tetragonal TiO2 (P42/nmc); HSE06 hybrid DFT; calculated direct gap E_g,dir: 3.974 eV [experiment: TiO2 (anatase, I41/amd): smallest direct gap 3.5 eV]
InNiBr3 (Pnma); DFT (PBEsol); net magnetic moment μ: 0.39 Bohr magnetons per atom
CuPt-ordered In0.5Ga0.5As; DFT (PBEsol); min. optical phonon freq. at Γ (imag. as negative): 46.78 cm^-1
chalcopyrite LiInTe2, +4.5% biaxial strain parallel to (001); DFT (PBEsol) (remark: without LO-TO splitting); highest optical phonon frequency at Γ: 288 cm^-1